r2SCAN+rVV10 gives Cd₅Te₄S [#160] a lattice thermal conductivity in its best direction at 300 K by the Boltzmann equation in r2SCAN of 3.27 W/(m K). r2SCAN, for the best-conducting or the mean polarisation predicts that ZrNbN [#129] (remark: above a zero of ε1 at 2.44 eV that is too damped to count) has an energy of the lowest plasmon for the best-conducting or the mean polarisation of 12.31 eV. DD-r2SCANH with spin-orbit coupling gives rutile tin dioxide [#136] an excess of the least direct gap over the band gap by DD-r2SCANH of 0.00 eV. r2SCAN, averaged at 300 K, over all directions gives Ca2Pb3O8 [C2/m] a mean hole mass of 4.96 mₑ. DFT-r2SCAN gives DyNi₂Ga [#33] (remark: 4f moments left out) a net moment of 0.00 μB/atom. DFT-r2SCAN gives a (1 1 1)-oriented surface of Th₄B₂C₅ [#12] a surface energy of 1.29 J/m2. RPBE predicts that Fe₇InN₂ [#225] (compare: mixture) has a band gap in RPBE of 0.00 eV. DFT-r2SCAN predicts that Sc₄Ru₇Ge₆ [#229] has a width of the hyperbolic range of photon energy of 0.00 eV, a chroma C* of 1, a lightness L* of 77, a redness a* of 0.00, a yellowness b* of 1 and a least plasma energy over polarisations of 2.26 eV. DFT-HSE06 gives Sr2LaNbO6 [P21/c] a calculated band gap of 4.74 eV. r2SCAN+rVV10 predicts that yavapaiite-type BaZr(PO₄)₂ has a density of 3.94 g/cm³, an energy above competing phases of -11 meV/atom and a cohesive energy of 6.29 eV/atom. DFT-r2SCAN gives cubic perovskite BaNbO₃ a resistivity at 300 K of a square wire 8 nm wide in r2SCAN, with any correction for spin-orbit coupling of 20.6 μΩ cm, a Drude lifetime of the electrons at 300 K in r2SCAN, with any correction for spin-orbit coupling of 22.6 fs, a phonon-limited resistivity at 77 K by Ziman's formula in r2SCAN, with any correction for spin-orbit coupling of 0.51 μΩ cm, a plasma energy in r2SCAN, with any correction for spin-orbit coupling of 4.67 eV, a rise of the phonon-limited resistivity with temperature at 300 K of 0.504 % per K and a ratio of the highest to the lowest resistivity by direction in r2SCAN, with any correction for spin-orbit coupling of 1.00. phonons alone in PBEsol, at 300 K gives HfNb₃C₄ [#12] a mean free path of electrons at 300 K of 4.6 nm. r2SCAN+U, with HSE06's ε∞ gives columbite manganese niobate a highest vibration at Γ, with the longitudinal shift of 874 cm⁻¹ and a largest principal refractive index of 2.25. r2SCAN+rVV10 gives HgI₇ [#2] a volume of 40.6 Å³/atom. r2SCAN+rVV10 gives a (0 0 1)-oriented surface of BiCuO₂ [#11] a surface energy of 0.34 J/m2. Meep, on r2SCAN+rVV10 with the gap of HSE06 gives 2H-gallium phosphide an efficiency of a flat lens's zone at 365 nm of 38 %.